With PBEsol with spin–orbit coupling + Boltzmann transport, we obtain for fluorite PtAl2(110) with 8.1 O atoms per nm², deposited at random and annealed (configurational average (2 samples), supercell area A = 148 Å²) (remark: the same calculation in r2SCAN missed its lab check on pure metals) a diffuseness 1 - p of electron scattering (share of drift momentum lost, 0 if specular) of 0.852, an added resistivity times thickness per surface of a thick film (averaged over current directions) of 13.15 μΩ cm nm, an added resistivity times thickness per surface of a thick film (current along [1-10]) of 13.02 μΩ cm nm and an added resistivity times thickness per surface of a thick film (current along [001]) of 13.28 μΩ cm nm.